* bare Co(0001) surface, ordered monolayer of the amine C10H6F17N (R-NH2 → RNH2*, R = 1H,1H,2H,2H-perfluorodecyl), areal density 3.81 nm⁻², 2-molecule supercell: rev-vdW-DF2 (remark: not checked against measurements; uncertain by about 0.2 μB) change in the ferromagnetic slab's spin magnetic moment on monolayer formation -0.4 μB per molecule
* bare Ni(111) surface, ordered monolayer of the thiol C12H10S (R-SH → RS* + ½ H2, R = biphenyl-4-yl), areal density 3.21 nm⁻², 1-molecule supercell: optB88-vdW on rev-vdW-DF2 geometries (remark: not checked against measurements; uncertain by about 0.2 μB) change in the ferromagnetic slab's spin magnetic moment on monolayer formation -0.7 μB per molecule